## Bi<sub>8</sub>Se in P-3m1
r2SCAN+rVV10, for the best-conducting or the mean polarisation results
ħω_p of the lowest plasmon (most conductive polarisation or polarisation average): 5.38 eV